When C2TaW (P3m1, No. 156) is calculated with LDA (remark: doubtful), the cell length c is 5.654 angstrom.